ZrSe₂ (zirconium(IV) selenide) [Fm-3m] by GFN1-xTB (tight binding) → density of states within about 0.2 eV of the Fermi energy 1.092 states/eV per atom, Fermi-surface average of vF 1.322 10⁵ m/s, E − E(P42/nmc) 29.06 meV/atom
TaMo₃S₈, sheet, on the lattice of TaMo3Se8 by r2SCAN meta-GGA → average nearest-neighbor distance 2.445 Å, vertical distance between the top and bottom atoms 3.029 Å, mean distance d_avg of the 3 nearest atoms from the S site 2.455 Å
TiSiN2O [Cc] by MS2 → calculated electronic band gap 2.75 eV
TiTaRu₂ [P4/mmm] by DFT (PBEsol) → wavenumber of the lowest-lying optical phonon at the Brillouin zone centre (negative if imaginary) 129.0 cm^-1